DFT results

formula  symmetry  case  experiment  functional  remark  surface energy γ [J m⁻²]
(10-10)-oriented NiAs-type CuSn surface  -  14.3 Å slab  -  DFT-PBEsol  -  0.97
Al2NP  R3m  (11-20) surface, 5.2 Å film  -  DFT-PBE  doubtful: it includes the strain energy of another functional's geometry  0.77
(111)-oriented cubic Fe surface  Fm-3m, No. 225  7.9 Å slab  Fe (bcc, Im-3m): mean surface energy = 2.1 J/m²  DFT-PBEsol  doubtful  3.23
(11-20)-oriented w-BN surface  P63mc, No. 186  11.5 Å slab  -  DFT-PBE  -  2.16
(001)-oriented monoclinic AuIn2Sb2 surface  P2/c, No. 13  5.7 Å slab  -  DFT-PBEsol  -  0.39
(11-20)-oriented trigonal CN2V2Zr surface  P3m1, No. 156  9.1 Å slab  -  PET-OMat-S (machine-learned potential)  -  1.99
WN  P63mc  (10-10) surface, 7.5 Å film  -  DFT-PBE  -  1.43
MgCu3  R-3m  (11-20) surface, 5.4 Å film  -  DFT-PBEsol  -  1.15
(11-20)-oriented trigonal Cd3SeTe2 surface  P3m1, No. 156  6.9 Å slab  -  PET-MAD-S 1.6 (machine-learned potential)  -  0.32
TiGeSi  Fdd2  (100) surface, 4.9 Å film  -  DFT (LDA)  doubtful: it includes the strain energy of another functional's geometry  1.47
Ga2AlAs3  Imm2  (010) surface, 18.1 Å film  -  DFT (LDA)  doubtful: it includes the strain energy of another functional's geometry  0.80
(100)-oriented orthorhombic GePt2Si surface  Pmma, No. 51  4.9 Å slab  -  r2SCAN+rVV10  doubtful: it includes the strain energy of another functional's geometry  0.94
(100)-oriented orthorhombic CoGe2RuV2 surface  Pmn21, No. 31  5.7 Å slab  -  DFT (LDA)  doubtful: it includes the strain energy of another functional's geometry  2.29
(10-10)-oriented rhombohedral ReRu surface  R-3m, No. 166  3.9 Å slab  -  vdW-DF-C09  doubtful: it includes the strain energy of another functional's geometry  3.82
(11-20)-oriented trigonal AlAsGa2P2 surface  P3m1, No. 156  5.9 Å slab  -  DFT-PBEsol  -  0.89
(110)-oriented tetragonal ClCsITl surface  P4mm, No. 99  17.1 Å slab  -  DFT-PBEsol  -  0.08
(100)-oriented orthorhombic Ge2NiPt surface  Pmn21, No. 31  5.4 Å slab  -  DFT-PBEsol  -  1.52
(010)-oriented monoclinic HfSi2Ti surface  P21/m, No. 11  7.4 Å slab  -  DFT (r2SCAN)  doubtful: it includes the strain energy of another functional's geometry  1.93
(110)-oriented L21 Co2MnSi surface  -  7.9 Å slab  -  DFT-PBEsol  -  2.49
In3AlGaN2As3  Cm  (010) surface, 7.8 Å film  -  PET-OMat-S+D3(BJ) (machine-learned potential)  -  0.69
(0001)-oriented hcp Mn surface  -  4.0 Å slab  -  MEAM (force field)  -  1.34
(11-20)-oriented hexagonal AsPtSr surface  P63/mmc, No. 194  10.7 Å slab  -  DFT (r2SCAN)  -  0.96
(100)-oriented tetragonal Co2Sn2Th surface  P4/nmm, No. 129  8.8 Å slab  -  SevenNet-l3i5 (machine-learned potential)  -  0.89
(001)-oriented monoclinic CrGeMoSi surface  P21, No. 4  4.8 Å slab  -  MACE-MPA-0 (machine-learned potential)  -  1.57